When Bi1 Na1 Se2 (space group R$\bar{3}$m) is calculated with DD-r2SCANH with spin-orbit coupling, the computed band gap is 1.3 eV.